DFT results

crystal, space group, case, theory, remark, result
gas-phase reaction SnBr4 + H2O → SnBr3(OH) + HBr, -, -, transition-state theory on CCSD(T)//PBE0-D3(BJ), not checked against measurements; the barrier from the reactants' complex may be much higher, log10 of the rate per molecule in s⁻¹ under 100 Pa of the co-reactant (200 °C) -5.7; log10 of the rate per molecule in s⁻¹ under 100 Pa of the co-reactant (300 °C) -4.1; log10 of the rate per molecule in s⁻¹ under 100 Pa of the co-reactant (400 °C) -2.9
post-reaction complex of the ligand exchange Ga(C2H5)3 + Al(CH3)3 → Ga(C2H5)2(CH3) + Al(C2H5)(CH3)2 in the gas phase, -, 2S+1 = 1, ωB97X-D3(BJ), -, Al-C distance (bond that the reaction forms) 1.97 Å; Al-C Mayer bond order (bond that the reaction forms) 1.08
Si(111) with one H on each top Si atom, -, "etch step I(g) → I (on the site's own Ge), with the surface's Ge-I parted (the first reaction of I• near the Ge-Si back bond of (*Si)GeI3), surface unit cell of 1.15 nm²", transition-state theory on HSE06-D3(BJ)//r²SCAN+rVV10 with a CCSD(T) cluster correction, this method missed its lab check on barriers; a barrierless path may exist; another bond may react more easily; its electronic state is in doubt; semilocal DFT tends to lower or remove radicals' barriers; without the halogen atom's spin-orbit coupling, "log10 of the rate of crossing the barrier in s⁻¹ (from the gas at 1 Torr, per free site, 25 °C) -11.5; log10 of the rate of crossing the barrier in s⁻¹ (from the gas at 1 Torr, per free site, 250 °C) -4.8; log10 of the rate of crossing the barrier in s⁻¹ (from the gas at 1 Torr, per free site, 600 °C) -1.3"
Si-H cleavage reaction between the F⁻ anion and silicon in aqueous media (cluster model: SiH2(SiH3)-H), -, "3 added explicit waters, c(etchant) = 1 mol/L, along the associative path", ωB97M-V/SMD//B3LYP-D4, this method missed its lab check, electronic energy of the reactant complex relative to the separated reactants -21.3 kJ/mol; electronic energy of the first transition state relative to the separated reactants (Si-F forms) -2.0 kJ/mol; electronic energy of the intermediate relative to the separated reactants (adduct) -6.4 kJ/mol; electronic energy of the second transition state relative to the separated reactants (Si-H breaks and H transfer) 64.5 kJ/mol; electronic energy of the product complex relative to the separated reactants -56.0 kJ/mol
4H-silicon carbide, -, "Si_{C}, 4H polytype, charge +1, spin 1/2, on the quasi-cubic site of C, about C1 symmetry, nucleus: Si with 3 C at 1.85 to 1.88 Å and 1 Si at 2.20 Å, 2.2 Å from the atom with the most spin", DD-PBE0 on HSE06 geometries, the isotropic part lacks core polarization, isotropic ²⁹Si hyperfine coupling a 0.24 MHz; axial ²⁹Si hyperfine coupling b (A∥ = a + 2b) -13.6 MHz
β-gallium oxide, C2/m, "W_{Ga}, most stable geometry for each charge state", DD-r²SCAN, the supercell may bias an open shell's anisotropy; not checked against measurements, "lowest principal value of the elastic dipole (positive if it expands the crystal) (charge +2, Fermi level at the valence band top) 3.3 eV; middle principal value of the elastic dipole (positive if it expands the crystal) (charge +2, Fermi level at the valence band top) 8.4 eV; highest principal value of the elastic dipole (positive if it expands the crystal) (charge +2, Fermi level at the valence band top) 8.5 eV"
wurtzite-structure AlN with 33.3% of its cation sites occupied by Lu, -, "(0001) thin film, -3% epitaxial strain, one Al32Lu16N48 SQS supercell, lowest unconstrained path found for ferroelectric switching of 48 f.u.", HSE06 on r²SCAN+rVV10 geometries, not checked against measurements, switching barrier 35.0 meV per formula unit
amorphous MoN with one Mo atom replaced by Ag, -, site average, RPBE on r²SCAN geometries, not checked against measurements; a learned potential made the glass; some hops differ from the host atom's; only 1 site gave a value; sites were chosen for an easy hop of the host's atom, binding energy to a neighbouring Mo vacancy (positive if they attract) 1.44 eV
bare Ge(100) p(2×2) surface with tilted dimers, -, "F atom (bonded to Ge of the surface; one of 2 alike) of reacted F2 (split into 2 × F (on Ge)), adsorption density 0.78 nm⁻²", PBEsol ΔSCF on r²SCAN+rVV10 geometries, other products may be lower, "core-level F 1s binding energy (from the vacuum level of the adsorbate-free surface, calibrated to one measured line) 688.73 eV"
aqueous half-reaction [Fe(C2H5NO2)(OH)(H2O)4]²⁺ + e⁻ ⇌ [Fe(C2H4NO2)(H2O)4]⁺ + H2O, -, "ligand, in any protonation state: glycinate", LC-ωPBE-D3(BJ)/SMD//B3LYP-D4 with no outer waters and a literature proton hydration energy, the same calculation in ωB97M-V/SMD missed its lab check; the method's mean absolute error on like measurements is 0.44 V, standard reduction potential vs SHE 1.25 V
CH3CH(CH3)CH(CH3)CH3 adsorbed on Ru(10-11), -, -, detailed balance with unit sticking on optB88-vdW//rev-vdW-DF2, the same calculation in rev-vdW-DF2 missed its lab check on binding energies, log10 of the desorption rate constant in s⁻¹ (200 °C) 6.7; log10 of the desorption rate constant in s⁻¹ (300 °C) 8.3; log10 of the desorption rate constant in s⁻¹ (400 °C) 9.4
Ru(CO)3* → Ru(CO)2* + CO* on Ru/Si-terminated RuSi(110) with the CsCl structure, -, -, RPBE//rev-vdW-DF2, this method puts whole depositions too far uphill, reaction energy (each species adsorbed separately) -0.26 eV